First-principles data

GGA-PBE predicts that a bismuth-for-germanium substitution (BiGe) in orthorhombic ordered Ge₀.₅Sn₀.₅O₂ (#65) (site fraction 1/4) has a calculated widest gap near the Fermi level of 0.528 eV and a calculated gap between filled and empty levels of 0.000 eV. PET-OMAD-S (machine-learned potential) gives a neutral Cu vacancy in NiCu2Zn (P4/mmm) (under -1.6% of biaxial strain in the (001) plane, 32-atom cell, from the pure elements) a formation energy of 1.17 eV.